We ran rev-vdW-DF2 on Al(acetylacetonato)(CH3) on a (10-11)-oriented Ru substrate (acac: acetylacetonate) and found that its total net Bader charge summed over the adsorbate atoms is -0.08 e, its ΔΦ_ads at an area of 0.93 nm² per adsorbate is -0.80 eV and its ω_max of the adsorbate (harmonic) is 3065 cm^-1.

When CCHC adsorbed on Ir(111) precovered with 5.8 O per nm² (1.03 nm² cell) is calculated with rev-vdW-DF2, the total net Bader charge summed over the adsorbate atoms is -0.60 e, the ΔΦ (after minus before adsorption) is -0.42 eV and the ω_max of the adsorbate (harmonic) is 3076 cm^-1.

When Rh(CH2CHCH2)2(CH2CHCH)_ads on rhodium (100) is calculated with rev-vdW-DF2 (remark: a bond is so stretched that an adsorbate may be little more than its pieces; some starts fell apart, so it may be short-lived), the total net Bader charge summed over the adsorbate atoms is -0.47 e, the ΔΦ_ads at an area of 1.82 nm² per adsorbate is -0.80 eV and the ω_max of the adsorbate (harmonic) is 3064 cm^-1.

When adsorbed NbBr5 on Si-terminated NbSi2(10-12) carrying 9.8 pre-adsorbed H per nm² (1.53 nm² cell) is calculated with rev-vdW-DF2 (remark: the surface itself rearranges; the layer rearranges into a higher form than its reference, and a lower one may exist; it may split as it lands), the total net Bader charge summed over the adsorbate atoms is -1.18 e, the ΔΦ (after minus before adsorption) is 0.57 eV and the ω_max of the adsorbate (harmonic) is 217 cm^-1.

When Ti(N(CH3)2)2Cl2 adsorbed on Si-terminated C54-TiSi2(111) precovered with 8.8 Si per nm² (1.82 nm² cell) is calculated with rev-vdW-DF2 (remark: the search may have missed a lower arrangement of the layer), the total net Bader charge summed over the adsorbate atoms is -0.04 e, the ΔΦ (after minus before adsorption) is 0.05 eV and the ω_max of the adsorbate (harmonic) is 3011 cm^-1.

We ran rev-vdW-DF2 on adsorbed Al(CH3)2 on RhAl(110) (mixed Al/Rh termination, PF3 precoverage 3.0 nm⁻²) (1.01 nm² cell) and found that its total net Bader charge summed over the adsorbate atoms is 0.90 e, its ΔΦ (after minus before adsorption) is -0.42 eV and its ω_max of the adsorbate (harmonic) is 3043 cm^-1.

We ran rev-vdW-DF2 on (CH3)2NNH2 on NH-precovered Mo(110) (10.7 NH/nm²) (1.12 nm² cell) and found that its total net Bader charge summed over the adsorbate atoms is -0.03 e, its ΔΦ (after minus before adsorption) is -0.17 eV and its ω_max of the adsorbate (harmonic) is 3242 cm^-1.

When adsorbed SiHCl3 on Si-terminated Mo3Si(110) carrying 7.4 pre-adsorbed Br per nm² (1.35 nm² cell) is calculated with rev-vdW-DF2, the total net Bader charge summed over the adsorbate atoms is -0.01 e, the ΔΦ (after minus before adsorption) is 0.15 eV and the ω_max of the adsorbate (harmonic) is 2246 cm^-1.

We ran rev-vdW-DF2 on Al(acac)Cl adsorbed on Al/Cu-terminated θ-CuAl2(101) (acac: acetylacetonate) and found that its total net Bader charge summed over the adsorbate atoms is -1.05 e, its ΔΦ_ads at an area of 1.41 nm² per adsorbate is -0.09 eV and its ω_max of the adsorbate (harmonic) is 3063 cm^-1.

When Zr(cyclo[C(CH2)CHCHCHCH])(MeCp) adsorbed on Al-terminated D023-ZrAl3(110) is calculated with rev-vdW-DF2, the total net Bader charge summed over the adsorbate atoms is -0.70 e, the ΔΦ_ads at an area of 2.45 nm² per adsorbate is -0.47 eV and the ω_max of the adsorbate (harmonic) is 3192 cm^-1.

When HfCpCl2 adsorbed on Si-terminated HfSi(210) (axes b < c < a) is calculated with rev-vdW-DF2, the total net Bader charge summed over the adsorbate atoms is -0.07 e, the ΔΦ_ads at an area of 1.07 nm² per adsorbate is -0.55 eV and the ω_max of the adsorbate (harmonic) is 3157 cm^-1.

When SiH3Cl on Si-terminated tetragonal WSi2(112) with 4.8 CH3 nm⁻² preadsorbed (1.24 nm² cell) is calculated with rev-vdW-DF2, the total net Bader charge summed over the adsorbate atoms is -0.01 e, the ΔΦ (after minus before adsorption) is 0.18 eV and the ω_max of the adsorbate (harmonic) is 2195 cm^-1.

When Al(N(CH3)2)3 adsorbed on Al/Ni-terminated NiAl(110) precovered with 3.0 (Cp) per nm² (1.64 nm² cell) is calculated with rev-vdW-DF2, the total net Bader charge summed over the adsorbate atoms is 0.03 e, the ΔΦ (after minus before adsorption) is 0.17 eV and the ω_max of the adsorbate (harmonic) is 3011 cm^-1.

When MoO(OH)Br2 on the Mo/Si-terminated (110) surface of tetragonal MoSi2 is calculated with rev-vdW-DF2, the total net Bader charge summed over the adsorbate atoms is -1.23 e, the ΔΦ_ads at an area of 1.25 nm² per adsorbate is 0.15 eV and the ω_max of the adsorbate (harmonic) is 3674 cm^-1.

We ran r2SCAN+rVV10 on SiH2I2 on clean MgO(100) (coverage 0.71 per nm², intact) and found that its q_ads (Bader, net) is -0.07 e and its adsorption-induced change in vacuum level, ΔE_vac is 1.12 eV.

When CH3 adsorbed on Al-terminated Al3Ti(110) precovered with 17.9 Ti per nm² (1.4 nm² cell) is calculated with rev-vdW-DF2 (remark: the program warned about an electronic state), the total net Bader charge summed over the adsorbate atoms is -0.70 e, the ΔΦ (after minus before adsorption) is -0.15 eV and the ω_max of the adsorbate (harmonic) is 2867 cm^-1.

We ran rev-vdW-DF2 on adsorbed Al(CH3)2Cl on Al-terminated Al3Ta(110) carrying 5.7 pre-adsorbed I per nm² (1.4 nm² cell) and found that its total net Bader charge summed over the adsorbate atoms is -0.09 e, its ΔΦ (after minus before adsorption) is -0.08 eV and its ω_max of the adsorbate (harmonic) is 3020 cm^-1.

We ran r2SCAN+rVV10 on Mo(CO)6 on unpassivated, bare Ti(0001) (coverage 0.84 per nm², intact) (remark: may include a change of the slab's magnetic state; the slab's magnetism is unchecked; the slab's magnetism is probably much exaggerated; at best metastable, as a reacted form is lower in r2SCAN+rVV10; some Bader basins are ill defined) and found that its q_ads (Bader, net) is -6.86 e.

When PH3 adsorbate on OCH3-modified α-cristobalite SiO2(101) (OCH3: 4.9 nm⁻²) (coverage 0.61 per nm², intact) is calculated with r2SCAN+rVV10, the q_ads (Bader, net) is 0.01 e and the adsorption-induced change in vacuum level, ΔE_vac is 0.08 eV.

When N2H4 on a GaN(0001) slab with NH2 on three out of four top Ga atoms and NH3 on the others (coverage 0.95 per nm², intact) is calculated with r2SCAN+rVV10 (remark: the slab has an unscreened polarization field), the q_ads (Bader, net) is 0.01 e and the adsorption-induced change in vacuum level, ΔE_vac is -0.63 eV.

We ran rev-vdW-DF2 on Al(CH3)3Cl adsorbed on Al/Ru-terminated RuAl(110) (remark: some starts fell apart, so it may be short-lived) and found that its total net Bader charge summed over the adsorbate atoms is -0.57 e, its ΔΦ_ads at an area of 1.01 nm² per adsorbate is -0.21 eV and its ω_max of the adsorbate (harmonic) is 3048 cm^-1.

We ran r2SCAN+rVV10 on tBuNH2 adsorbed on bare monoclinic HfO2(-111) (coverage 0.76 per nm², intact) and found that its q_ads (Bader, net) is 0.08 e and its adsorption-induced change in vacuum level, ΔE_vac is -0.79 eV.

We ran rev-vdW-DF2 on atomic H adsorbed on Ru/Si-terminated CsCl-type RuSi(110) precovered with 14.4 Si per nm² (0.97 nm² cell) (remark: the surface itself rearranges) and found that its total net Bader charge summed over the adsorbate atoms is -0.63 e, its ΔΦ (after minus before adsorption) is 0.13 eV and its ω_max of the adsorbate (harmonic) is 2023 cm^-1.

We ran rev-vdW-DF2 on atomic H adsorbed on Al/Sc-terminated Al3Sc(111) precovered with 2.5 acac per nm² (2.03 nm² cell, acac: acetylacetonate) and found that its total net Bader charge summed over the adsorbate atoms is -0.84 e, its ΔΦ (after minus before adsorption) is 0.00 eV and its ω_max of the adsorbate (harmonic) is 1085 cm^-1.

When pyridine adsorbed on GaAs(110), with one OH on each top Ga and one H on each top As (coverage 0.74 per nm², intact) is calculated with r2SCAN+rVV10 (remark: the surface is metastable, as it has a lower form), the q_ads (Bader, net) is 0.04 e and the adsorption-induced change in vacuum level, ΔE_vac is -0.15 eV.

When Si2Cl6 adsorbed on Si-terminated PtSi(011) (axes b < a < c) precovered with 3.8 CH2CHCH2 per nm² (1.58 nm² cell) is calculated with rev-vdW-DF2, the total net Bader charge summed over the adsorbate atoms is -0.02 e, the ΔΦ (after minus before adsorption) is 0.00 eV and the ω_max of the adsorbate (harmonic) is 590 cm^-1.

When EtSH adsorbed on bare α-Al2O3(1-102) (coverage 0.82 per nm², intact) is calculated with r2SCAN+rVV10 (remark: at best metastable, as a reacted form is lower in r2SCAN+rVV10), the q_ads (Bader, net) is -0.04 e and the adsorption-induced change in vacuum level, ΔE_vac is -0.60 eV.

We ran r2SCAN+rVV10 on MgCp2 adsorbed on fluorinated rutile TiO2(110), with 5.2 terminal F and 5.2 bridging F per nm² (coverage 0.87 per nm², intact) (remark: partly dissociated, with a bond stretched by over 18%; the gap nearly closes, so it's sensitive to the cell and method; the surface is metastable, as it has a lower form) and found that its q_ads (Bader, net) is 0.99 e, its adsorption-induced change in vacuum level, ΔE_vac is -1.27 eV and its magnitude of the net Hirshfeld spin moment on the adsorbate is 1.00 Bohr magnetons.

When SiH3Cl adsorbed on Si-terminated CoSi2(111) precovered with 2.7 Me-amd per nm² (1.49 nm² cell, Me-amd: N,N'-dimethylacetamidinate) is calculated with rev-vdW-DF2 (remark: the layer has a lower arrangement that the search missed), the total net Bader charge summed over the adsorbate atoms is -0.11 e, the ΔΦ (after minus before adsorption) is 0.53 eV and the ω_max of the adsorbate (harmonic) is 2229 cm^-1.

When Ti(NMe₂)₄ on bare Pt(111) (coverage 0.94 per nm², intact) is calculated with r2SCAN+rVV10 (remark: the program warned about an electronic state), the q_ads (Bader, net) is 0.55 e and the change in surface work function due to the adsorbate is -2.39 eV.

We ran rev-vdW-DF2 on SiH2CH3 adsorbed on Co/Si-terminated CoSi(100) precovered with 3.2 Me-amd per nm² (1.56 nm² cell, Me-amd: N,N'-dimethylacetamidinate) (remark: the layer has a lower arrangement that the search missed) and found that its total net Bader charge summed over the adsorbate atoms is -0.18 e, its ΔΦ (after minus before adsorption) is 0.28 eV and its ω_max of the adsorbate (harmonic) is 3046 cm^-1.

We ran r2SCAN+rVV10 on ZrCl4 adsorbed on Ge(100)-(2×1), with one SH and one H on each dimer, and every SH on the same side of the row (coverage 0.78 per nm², intact) and found that its q_ads (Bader, net) is -0.14 e and its adsorption-induced change in vacuum level, ΔE_vac is 0.82 eV.